Simulation summary

optB88-vdW//rev-vdW-DF2 run on NH3(ad) on a Mo(110) slab preloaded with 2.3 C5H4Et groups per nm², 1.75 nm² cell (remark: the same calculation in rev-vdW-DF2 missed its lab check on clean surfaces) finished: adsorption energy ΔE_ads (exothermic negative) = -0.58 eV
DFT (r2SCAN) run on added nitrogen atom in amorphous Ru37Ta37N26, in one cell, at the most stable site, with nearby atoms Ta 1.97, Ta 2.02, Ta 2.04, Ru 2.24, Ru 2.27 Å away (remark: a learned potential made the glass) finished: q_Bader(N) = -1.46 e, approximate partial volume of N = 7.8 Å^3, greatest distance moved by a host atom (one of the tantalum atoms) = 0.34 Å
r2SCAN+rVV10 run on Si0.5Ge0.5(100) surface with OH on the dimer Si and H on the dimer Ge, in a zigzag pattern along each row, band of the O-H stretch of weakly hydrogen-bonded OH bonded to Si (2 modes per cell) at the reacting site after the step O-H* + HfCl4 → O-HfCl3* + HCl, 1.2 nm² cell (remark: one random arrangement of the alloy; the product may have lower forms; rough for a hydrogen-bonded group) finished: Morse-corrected vibrational frequency = 3566 cm-1
r2SCAN with HSE06 band edges run on Aurivillius-phase strontium bismuth tantalate (Cmc2_1), Mg(i) defect, in the growth that favours it most, with chemical potentials relative to the elements of -3.72 eV for Mg (remark: a lower state may be missing; not checked against measurements) finished: ΔE_f(q = +2) with the Fermi energy at the VBM = -3.06 eV, ΔE_f(q = 0) with the Fermi energy at the VBM = 4.34 eV, defect formation energy at mid-gap = 0.71 eV
DD-r2SCAN run on α-alumina, Sc(Al) defect, in its lowest form at each charge (remark: not checked against measurements) finished: relaxation volume in charge state 0 = 7.8 Å^3, biaxial strain coefficient of the formation energy, (001) plane, tensile strain positive, charge state q = 0 = -240 meV/%, dE_f/dε (uniaxial stress ∥ [100], tensile ε > 0, q = 0) = -85 meV/%
DFT-PBEsol run on cubic ruthenium aluminide (Pm-3m), adsorbed H* on the (110) facet, unreconstructed, with the step along [1-11], on the vicinal (5 4 -1) surface with terraces 10.9 Å wide, one H per 10.3 Å of step, with H in the terrace's middle, bonded to 1 Ru of the terrace finished: vertical distance above the unrelaxed terrace plane = 1.58 Å, shortest hydrogen-ruthenium distance = 1.63 Å
DFT (r2SCAN) run on amorphous indium gallium zinc oxide with an atomic ratio of In:Ga:Zn = 1:3:6, O atom (bonded to 1 Ga and 3 Zn; 3.29 Å from the defect) at an O vacancy (charge +2; the missing O was bonded to 4 Zn; nearest metals Zn at 2.1 Å, Zn at 2.6 Å, Zn at 2.8 Å, Zn at 2.9 Å and Ga at 3.5 Å) (remark: not checked against measurements; a learned potential made the glass; without the cell's charged background, about 0.2 eV higher per unit of positive charge; with the core hole its sign may differ) finished: initial-state ΔBE(O 1s) vs. the O mean in the defect-free film = -0.19 eV, ΔE_B(O 1s, initial state) with respect to the same site in the defect-free cell = 0.31 eV
r2SCAN on r2SCAN+rVV10 geometries run on Te-doped 2H-WSe2 (P63/mmc, 6.25% of Se sites substituted, 2.0×10²¹ cm⁻³), bulk layered crystal, periodic array of neutral dopants, at the undoped r2SCAN+rVV10 lattice, no spin-orbit coupling (remark: not checked against measurements) finished: doping-induced valence band edge shift (aligned at the host cores) = 0.017 eV, valence-band-edge spectral weight after doping = 98 %, Te character of the VBM = 1.3 %, shift of the conduction band minimum on doping, referenced to the host atomic cores = -0.032 eV, unfolded weight at the conduction band edge E_c = 98 %, atom-projected weight of Te at the conduction band edge E_C = 4.4 %
RPBE run on cubic gallium antimonide (F-43m), in shear on (001) along [100], other stresses relaxed finished: shear stress (true) at 21% applied shear strain = 5.95 GPa, shear stress (true) at 22.8% applied shear strain = 6.15 GPa, shear stress (true) at 24.5% applied shear strain = 6.21 GPa, shear stress (true) at 26.2% applied shear strain = 6.14 GPa, shear stress (true) at 28% applied shear strain = 5.90 GPa
DD-PBE0 on HSE06 geometries run on ordered Hf0.5Zr0.5O2 (Pc), N(O)–Sc(Hf) complex, polar orthorhombic phase, Hf and Zr in alternate (001) planes, charge +1, spin 1/2, on the O site with 2 Hf and 1 Zr at a mean 2.11 Å, about C1 symmetry, nucleus: Zr with 7 O at 2.04 to 2.44 Å, 3.25 Å from the atom with the most spin finished: C_Q(⁹¹Zr) = -58.1 MHz, Voronoi spin population of the atom = 0.009 electrons
r2SCAN+rVV10 run on H-covered GaN(000-1) surface, reaction B(C2H5)3(g) + H* → B(C2H5)2* + C2H6(g) (exchange with a surface group; the molecule's C atom bonds to the surface group's H atom, and the rest of the molecule stays on the surface) at a surface N atom, H on three top atoms in four, 1.05 nm² cell finished: transition-state interatomic distance of the C–H bond made in the reaction = 1.39 Å, d(B–C) at the TS (bond cleaved) = 1.81 Å, d(N–H) at the TS (bond cleaved) = 1.39 Å, lower bound on ν‡ (imaginary mode, absolute value) = 1179 cm-1
r2SCAN on HSE06 geometries run on 3C-silicon carbide (F-43m), Ni(Si) defect, 3C polytype, charge 0, spin 1, about Cs symmetry, nucleus: Si with 4 C at 1.88 to 1.90 Å, 3.09 Å from the atom with the most spin finished: Voronoi spin population of the atom = 0.005 electrons
harmonic transition-state theory on RPBE//rev-vdW-DF2 run on reaction Ti(N(CH3)2)2Cl2* + SiCl3* → Ti(N(CH3)2)2Cl* + SiCl4* on Si/Ti-terminated C54-TiSi2(131) (axes a < b < c) (remark: close to its periodic image, so may depend on the cell's size; only an estimate, as no saddle converged; further bonds break past the saddle) finished: log₁₀(k_1/s⁻¹), forward step, per site with θ = 1 for each adsorbed reactant, T = 200 °C = 0.6, log₁₀(k_1/s⁻¹), forward step, per site with θ = 1 for each adsorbed reactant, T = 300 °C = 2.9, log₁₀(k_1/s⁻¹), forward step, per site with θ = 1 for each adsorbed reactant, T = 400 °C = 4.6, log10 of the reverse rate coefficient in s⁻¹ per surface site at 300 °C, for unit coverages of the reacting species = 9.8
optB88-vdW//rev-vdW-DF2 run on loss of one H atom from adsorbed Rh(CH2CHCH2)3 to the Rh(111) surface, leaving Rh(CH2CHCH2)2(CH2CHCH)* and H*, at a hydrogen precoverage of 5.1 atoms per nm², 1.57 nm² cell (remark: the same calculation in rev-vdW-DF2 missed its lab check on clean surfaces' barriers; the barrier may be far too high, as the path may not begin at the reactant's lowest pose; the barrier may be too low, as DFT didn't follow the whole path; any barrier to entering the layer is left out) finished: apparent activation energy relative to the gas-phase reactant = -0.72 eV
G₀W₀@r2SCAN + r2SCAN relaxation energies run on InAl3As4 (P-43m), Ge on As's site, an ordered alloy (remark: not converged with the cell's size; not checked against measurements) finished: acceptor ionization energy (1−/0) = 0.50 eV
HSE06-D3(BJ)//r2SCAN+rVV10 with a ωB97M-V cluster correction run on α-cristobalite SiO2(101) slab with 4.9 single Si–OH groups per square nanometer of surface, reaction O-H* + Ti(NEtMe)4 → O-Ti(NEtMe)3* + HNEtMe (first ligand exchange), 1.63 nm² cell (remark: r2SCAN+rVV10 missed its lab check on barriers; a higher saddle may lie on the way; the saddle covers only a later part of the step) finished: forward activation energy E_a (from the initial state) = 0.16 eV, ΔE‡ relative to separated reactants = -1.26 eV, overall ΔE‡ including the desorption step (greatest rise from any state to any that follows it) = 0.32 eV